Computed values

With TM, we obtain for monoclinic ordered Mo0.5W0.5B2 (space group Cm, monoclinic) an electronic DOS in a window of about ±0.4 eV centered on the Fermi energy of 0.290 states/eV per atom.
Calculations on the (010) surface of monoclinic LuSeO3F (space group P21/m, monoclinic) (thickness t = 13.8 Å) with HSE yield a theoretical bandgap energy of 5.4 eV.
With DD-PBE0, we obtain for an As-for-Se substitution (As(Se)) (site 2 of 5) in trigonal ordered CdS0.375Se0.625 (space group P3m1, trigonal) (site fraction 1/15) a theoretical gap between the highest occupied and lowest unoccupied levels of 0.000 eV.
With r²SCAN, we obtain for tetragonal ZrRu2Ge2 (space group I4/mmm, tetragonal) a second-order elastic constant C33 of 289.0 GPa, a second-order elastic constant C44 of 52.23 GPa, a Poisson's ratio (Voigt–Reuss–Hill average) of 0.344, a polycrystalline longitudinal sound velocity of 5.510 km/s, a polycrystalline transverse sound velocity of 2.687 km/s and an elastic-constant Debye temperature T_D of 352.2 K.